Computed values

| Formula | Space group | Functional | Result |
|---|---|---|---|
| monoclinic BiNbTa$_2$O$_{10}$ | Pm | PBE | volume 14.9 Å³/atom |
| B2 AlPd | - | rSCAN | density of states within about 0.2 eV of the Fermi level 0.300 states/eV per atom; mean Fermi velocity 10.99 10⁵ m/s |